* α-cristobalite SiO<sub>2</sub>(101) with 4.9 single Si-OH groups per nm², reaction O-Ni(C5H5)* + N2H4 → O-Ni(NHNH2)* + CpH (co-reactant's ligand exchange; following O-H* + NiCp2 → O-Ni(C5H5)* + CpH; the grafted Ni is bonded to one O of the surface), 1.63 nm² simulation cell: RPBE//r2SCAN+rVV10 (remark: not checked against measurements) binding energy before reaction (negative if bound) -0.37 eV, E(separated products) − E(separated reactants) 0.73 eV, reaction energy ΔE, separated reactants → adsorbed products (before desorption) 1.25 eV, desorption energy of the gaseous product -0.51 eV